{"formula": "TiWTaC3 (titanium tungsten tantalum carbide)", "sg": "No. 156", "xc": "r2SCAN meta-GGA", "density of states within about 0.2 eV of the Fermi level [states/eV per atom]": 0.348}
{"formula": "Ti2CuAl3", "sg": "P2/m", "xc": "DFT (PBEsol)", "volume [Å³/atom]": 14.8}
{"formula": "Y3AuZn2", "sg": "P4/mmm", "xc": "r2SCAN meta-GGA", "resistivity from phonons at 300 K (in the basal plane) [μΩ cm]": 40.08, "resistivity from phonons at 300 K (along c) [μΩ cm]": 60.74, "electron-phonon coupling constant λ": 0.490, "electrons' mean free path at 300 K [nm]": 3.508}
{"formula": "La8AgAuAl2 intermetallic", "sg": "No. 139", "xc": "HSE06 hybrid DFT", "bulk modulus [GPa]": 34}
{"formula": "Ga3B2As5", "sg": "No. 44", "xc": "HSE06 hybrid DFT", "calculated smallest direct gap [eV]": 1.403}
{"formula": "BaMgGa", "sg": "P4/nmm", "xc": "r2SCAN meta-GGA", "density of states within about 0.2 eV of the Fermi level [states/eV per atom]": 0.677, "Drude plasma energy (mean over directions) [eV]": 3.252, "Drude plasma energy (in the basal plane) [eV]": 3.927, "Drude plasma energy (along c) [eV]": 0.946, "resistivity times mean free path, ρλ (mean over directions) [10⁻¹⁶ Ω m²]": 20.75, "resistivity times mean free path, ρλ (in the basal plane) [10⁻¹⁶ Ω m²]": 14.26}
{"formula": "Mn3Co4Si (manganese cobalt silicide)", "sg": "No. 139", "xc": "DFT (PBEsol)", "density of states within about 0.2 eV of the Fermi level [states/eV per atom]": 0.565, "spin polarisation near the Fermi level [%]": 94.10, "largest spin moment on one atom [μB]": 2.822}
{"formula": "Mo2PtNi", "sg": "Pmm2", "xc": "DFT-LDA", "remark": "doubtful: it includes the strain energy of another functional's geometry", "formation energy [eV/atom]": -0.18}
{"formula": "MgRuO4 (magnesium ruthenium oxide)", "sg": "No. 30", "case": "+1.6% biaxial strain in the (001) plane", "xc": "PBEsol+DMFT", "largest lasting moment of a d shell in the paramagnet [μB]": 0.615, "largest instantaneous moment of a d shell [μB]": 1.792, "mass enhancement of the quasiparticles": 1.455}
{"formula": "SrAuNiZn intermetallic", "sg": "No. 160", "xc": "DFT (PBEsol)", "resistivity times mean free path, ρλ (mean over directions) [10⁻¹⁶ Ω m²]": 13.51, "resistivity times mean free path, ρλ (in the basal plane) [10⁻¹⁶ Ω m²]": 10.53, "resistivity times mean free path, ρλ (along c) [10⁻¹⁶ Ω m²]": 31.17, "Poisson's ratio (Hill average)": 0.363, "longitudinal speed of sound in a polycrystal [km/s]": 3.340, "transverse speed of sound in a polycrystal [km/s]": 1.550}
{"formula": "Ir2ZnGa intermetallic", "sg": "No. 123", "xc": "DFT (PBEsol)", "bulk modulus [GPa]": 244}
{"formula": "ordered In0.5Ga0.5P0.75Sb0.25", "sg": "No. 38", "xc": "DFT (PBEsol)", "shear modulus (Hill average) [GPa]": 33.71, "Young's modulus (Hill average) [GPa]": 86.13, "Poisson's ratio (Hill average)": 0.278, "Vickers hardness (empirical estimate) [GPa]": 5.090, "longitudinal speed of sound in a polycrystal [km/s]": 4.725, "transverse speed of sound in a polycrystal [km/s]": 2.622}
{"formula": "LaCu2InO4 (lanthanum copper indium oxide)", "sg": "No. 164", "case": "-1.5% biaxial strain in the (0001) plane", "xc": "SevenNet-0 (machine-learned potential)", "lowest optical phonon at the zone centre (negative if imaginary) [cm⁻¹]": 27.90}
{"formula": "CrNb2CN2", "sg": "No. 71", "case": "-3% biaxial strain in the (010) plane", "xc": "r2SCAN meta-GGA", "lattice constant a [Å]": 2.994, "lattice constant b [Å]": 4.393, "lattice constant c [Å]": 9.047, "density [g/cm³]": 7.754, "mean distance to the nearest neighbour [Å]": 2.076, "shortest distance from Nb to its first shell of neighbours [Å]": 2.101}
{"formula": "Ir5Tl intermetallic", "sg": "No. 65", "xc": "DFT (PBEsol)", "lowest optical phonon at the zone centre (negative if imaginary) [cm⁻¹]": 73.12}
{"formula": "ordered In0.75Ga0.25Te0.5Se0.5", "sg": "No. 160", "xc": "rVV10", "formation energy [eV/atom]": -0.36}
{"formula": "RbK2InCl4 (rubidium potassium indium chloride)", "sg": "No. 10", "xc": "PET-OMAD-S (machine-learned potential)", "volume [Å³/atom]": 31.6}
{"formula": "ordered K3CuI0.5Br1.5", "sg": "No. 5", "case": "on the lattice of K6Au2IBr3", "xc": "r2SCAN meta-GGA", "lowest optical phonon at the zone centre (negative if imaginary) [cm⁻¹]": 44.29}
{"formula": "PdAl5", "sg": "I4/mcm", "xc": "r2SCAN+SOC", "density of states within about 0.4 eV of the Fermi level [states/eV per atom]": 0.248}
{"formula": "LuTaSe4 (lutetium tantalum selenide)", "sg": "No. 13", "case": "-1% uniaxial strain along [010]", "xc": "HSE06 hybrid DFT", "calculated smallest direct gap [eV]": 1.230, "energy relative to the unstrained cell [meV/atom]": 0.473, "uniaxial stress, positive in tension [GPa]": -0.636}
{"formula": "TaNb2MoP4 (tantalum niobium molybdenum phosphide)", "sg": "No. 25", "xc": "HSE06 hybrid DFT", "formation energy [eV/atom]": -1.04}
{"formula": "HRhO2", "sg": "No. 31", "xc": "HSE06+D3(BJ)", "lowest optical phonon at the zone centre (negative if imaginary) [cm⁻¹]": 176.5}
{"formula": "ordered V2In0.5Al0.5C", "sg": "No. 187", "xc": "r2SCAN meta-GGA", "phonon-limited resistivity at 300 K [μΩ cm]": 25.7}
{"formula": "Ta4CN3", "sg": "No. 25", "xc": "LAK", "formation energy [eV/atom]": -1.01}